{"compound": "CH3OH adsorbed on Al/Sc-terminated Al3Sc(111)", "method": "RPBE//rev-vdW-DF2", "remark": "the same calculation in rev-vdW-DF2 missed its lab check", "adsorbate binding energy (negative = attractive) [eV]": -0.41, "energy of formation from CH₄(g), H₂O(g) and H₂(g) [eV]": 0.88}
{"compound": "amorphous 1:3:6 indium-gallium-zinc oxide", "system": "O atom (neighbours Ga at 1.83 Å (which has 4 O), Zn at 2.05 Å (4 O), Zn at 2.20 Å (4 O), In at 2.24 Å (5 O); 3.28 Å from the defect) at an O vacancy (charge +2; the missing O was bonded to 1 Ga and 3 Zn; nearest metals Zn at 2.1 Å, Zn at 2.4 Å, Ga at 2.5 Å, Ga at 2.9 Å and Zn at 3.2 Å), broadened by 1 eV, energy scale aligned to the experimental peak of ZnO", "method": "LAK with a full core hole on r²SCAN geometries", "remark": "such values missed their lab check; a learned potential made the glass; the structure isn't a minimum in HSE06; includes a lasting rearrangement of the glass", "photon energy at which the O K-edge absorption cross section first reaches 0.25 Mb [eV]": 532.01, "center of gravity of the O K-edge absorption from 528 to 548 eV [eV]": 538.27, "1st peak energy in O K-XANES (of 2 peaks) [eV]": 533.5, "position of the 2nd of 2 oxygen K-edge absorption peaks [eV]": 536.5}
{"compound": "zincblende gallium arsenide", "system": "oxygen at an interstitial site (Oᵢ), Δμ_i = 0 for all elements, relative to the elemental phases", "method": "DFT-HSE06", "remark": "a lower state may be missing; not checked against measurements", "midgap formation energy [eV]": -0.58, "favoured charge state with the Fermi energy at the middle of the band gap [e]": 0.00, "formation energy at the VBM for charge state 0 [eV]": -0.58, "formation energy at the VBM for charge state -2 [eV]": 1.90}
{"compound": "charge-compensated Ga-doped tetragonal Hf₀.₅Zr₀.₅O₂ (P42/nmc) with Ga on 18.8% of cation sites and vacancies on 4.69% of O sites", "system": "σ = 0, single SQS configuration, Hf₁₃Zr₁₃Ga₆O₆₁", "method": "DFT-HSE06", "remark": "not checked against measurements; the tetragonal cell is distorted, and is tetragonal only on average", "average ion-clamped dielectric constant ε_∞": 4.33}
{"compound": "gas-phase dissociative electron attachment e⁻ + i-Si4H10 → SiH(SiH3)2 + SiH3⁻", "method": "ωB97M-V//ωB97X-D3(BJ)", "remark": "not checked against measurements", "thermochemical reaction threshold ΔE(0 K) [eV]": 1.74}
{"compound": "the fcc Ir(111) / Si-terminated fluorite CoSi2(111) junction", "system": "listed from the bottom up, matched at 13:7 surface cells, strained by up to 0.7%, each crystal's close-packed rows turned from the last one's by 5°", "method": "DFT-PBEsol", "remark": "the same calculation in r2SCAN missed its lab check; an idealized interface", "W_adh, CoSi₂ on Ir [J m⁻²]": 4.04}
{"compound": "gas-phase reaction Li(acac) + H2O → Li(OH) + Hacac", "system": "acac: acetylacetonato", "method": "CCSD(T)//PBE0-D3(BJ)", "remark": "not checked against measurements", "ΔH(298 K) of reaction [kJ/mol]": 145.6}
{"compound": "NO adsorbed on the Ru(0001) surface with 1.9 preadsorbed EtCp ligands per nm²", "system": "surface cell area 1.59 nm²", "method": "rev-vdW-DF2", "adsorbate net charge from Bader charge analysis [e]": -0.78, "Δφ on adsorption [eV]": 0.25, "highest harmonic vibrational frequency of the adsorbate [cm^-1]": 1317}